Computed values

LAK on r2SCAN geometries run on non-crystalline InGaZnO4, In atom (bonded to 5 O; 3.04 Å from the defect) at interstitial H (charge -1; as a hydroxyl; nearest metals Ga at 2.3 Å, In at 2.4 Å, Ga at 2.4 Å, Ga at 2.6 Å and In at 3.0 Å) (remark: such values missed their lab check, which had only other elements; a learned potential made the glass; metals trap two of the electrons, and in HSE06 such forms are almost never as stable as charge +1; includes a lasting rearrangement of the glass) finished: C_Q (e²qQ/h) of ¹¹⁵In = -171 MHz